[r2SCAN+rVV10] cubic ZnS(110) deposited on tetragonal CuBS₂(101): work of separation = 0.901 J/m², shortest distance across = 2.16 Å, interface dipole = 0.207 eV
[r2SCAN+rVV10] cubic MgO(100) deposited on rhombohedral RbLuSe₂(0001): work of separation = 0.173 J/m², shortest distance across = 3.59 Å, interface dipole = 0.211 eV
[r2SCAN+rVV10] tetragonal ZnF₂(110) deposited on tetragonal HfSiO₄(100): work of separation = 0.879 J/m², shortest distance across = 2.08 Å, interface dipole = 0.983 eV
[r2SCAN+rVV10] cubic BaF₂(110) deposited on tetragonal Ba₂ZrO₄(110), fit 3: work of separation = 0.825 J/m², shortest distance across = 2.13 Å, interface dipole = -1.31 eV
[r2SCAN+rVV10] hexagonal CdS(101̄0) deposited on rhombohedral CdCN₂(011̄2): work of separation = 0.511 J/m², shortest distance across = 2.36 Å, interface dipole = 0.785 eV
[r2SCAN+rVV10] Pmc21 AlGaN2(100) [wurtzite (11-20)] on Pmc21 InGaN2(010) [wurtzite (10-10)]: work of separation = 2.05 J/m², shortest distance across = 1.55 Å, interface dipole = -0.271 eV
[r2SCAN+rVV10] La₂SiO₅(1̄01)–Ni(001) interface (remark: this method failed a lab check: a work of adhesion's change between two substrates): work of separation = 1.45 J/m², work of adhesion (at most twice the metal's surface energy) = 1.45 J/m², contact angle = 120 degrees
[r2SCAN+rVV10] W(110) [Im3̄m] deposited on cubic BaZrO₃(100), fit 2 (remark: this method failed a lab check: work of separation): work of separation = 1.65 J/m²
[r2SCAN+rVV10] Pnma CaSnO3(100) on F-43m SiC(110): work of separation = 3.60 J/m², shortest distance across = 1.66 Å, interface dipole = -0.796 eV
[r2SCAN+rVV10] hexagonal Hf(101̄0) deposited on cubic BN(100), fit 2 (remark: this method failed a lab check: work of separation): work of separation = 4.65 J/m²
[r2SCAN+rVV10] rhombohedral AlF₃(112̄0) deposited on monoclinic HfO₂(101̄): work of separation = 1.74 J/m², shortest distance across = 1.78 Å, interface dipole = 2.03 eV
[r2SCAN+rVV10] cubic Ir(111) deposited on cubic V₃Ge(110), fit 2: work of separation = 6.04 J/m², shortest distance across = 2.35 Å, contact potential = 1.80 eV
[r2SCAN+rVV10] cubic KF(100) deposited on tetragonal LaOCl(001): work of separation = 0.175 J/m², shortest distance across = 3.15 Å, interface dipole = -0.380 eV
[r2SCAN+rVV10] cubic LiF(100) deposited on cubic ZnTe(110), fit 2: work of separation = 0.160 J/m², shortest distance across = 3.22 Å, interface dipole = -0.219 eV
[r2SCAN+rVV10] orthorhombic MgGeN₂(010) deposited on monoclinic ScAl₃N₄(010) [wurtzite (11-20)]: work of separation = 4.11 J/m², shortest distance across = 1.87 Å, interface dipole = 0.529 eV
[r2SCAN+rVV10] Im-3m W(110) on Fm-3m NbN(100), fit 2: work of separation = 3.67 J/m², shortest distance across = 2.20 Å, contact potential = 1.87 eV
[r2SCAN+rVV10] Pm-3m TiRe(110) on P42/nmc ZrO2(100) (remark: this method failed a lab check: work of separation): work of separation = 2.16 J/m²
[r2SCAN+rVV10] orthorhombic Nb₂C(201) deposited on cubic TiC(100): work of separation = 3.91 J/m², shortest distance across = 1.48 Å, contact potential = -0.619 eV
[r2SCAN+rVV10] monoclinic ScAl₃N₄(010) [wurtzite (11-20)] deposited on cubic CdS(110): work of separation = 0.988 J/m², shortest distance across = 2.23 Å, interface dipole = -0.995 eV
[r2SCAN+rVV10] C2/m Ga2O3(100) on Pnma NdBO3(011): work of separation = 0.963 J/m², shortest distance across = 1.92 Å, interface dipole = 1.33 eV
[r2SCAN+rVV10] Fm-3m K2SnCl6(111) on Immm Rb2PtS2(011): work of separation = 0.397 J/m², shortest distance across = 3.18 Å, interface dipole = 1.71 eV
[r2SCAN+rVV10] tetragonal PbClF(001) deposited on tetragonal ThOTe(001): work of separation = 0.479 J/m², shortest distance across = 3.40 Å, interface dipole = 0.204 eV
[r2SCAN+rVV10] cubic Mo(110) deposited on monoclinic Ni₅Ge₃(110): work of separation = 4.09 J/m², shortest distance across = 2.42 Å, contact potential = -0.0368 eV
[r2SCAN+rVV10] cubic CuI(100) deposited on tetragonal CuBSe₂(110): work of separation = 0.191 J/m², shortest distance across = 2.37 Å, interface dipole = 1.08 eV
[r2SCAN+rVV10] orthorhombic CaZrO₃(010) deposited on tetragonal ZrO₂(001): work of separation = 1.79 J/m², shortest distance across = 2.05 Å, interface dipole = -1.73 eV
[r2SCAN+rVV10] Fm-3m SrS(100) on Pmmm KAuO2(010): work of separation = 0.234 J/m², shortest distance across = 3.10 Å, interface dipole = 0.548 eV
[r2SCAN+rVV10] cubic TiN(100) deposited on cubic ZrN(100), fit 2: work of separation = 1.24 J/m², shortest distance across = 2.44 Å, contact potential = 0.723 eV
[r2SCAN+rVV10] P63/mmc Mg(0001) on P-62m Pd2Si(0001), fit 3: work of separation = 2.66 J/m², shortest distance across = 2.62 Å, contact potential = -0.655 eV
[r2SCAN+rVV10] tetragonal CrO₂(100) deposited on cubic Co₂FeAl(100): work of separation = 3.42 J/m², shortest distance across = 1.74 Å, contact potential = 2.48 eV
[r2SCAN+rVV10] P63/mmc C(0001) on P-3m1 MgCl2(0001) (remark: this method failed a lab check: work of separation): work of separation = 0.281 J/m²
[r2SCAN+rVV10] trigonal PdTe₂(0001) deposited on cubic LaPb₃(111): work of separation = 1.07 J/m², shortest distance across = 3.11 Å, contact potential = 1.18 eV
[r2SCAN+rVV10] cubic MgO(100) deposited on rhombohedral Bi₂Te₂S(0001): work of separation = 0.315 J/m², shortest distance across = 3.39 Å, interface dipole = -0.0418 eV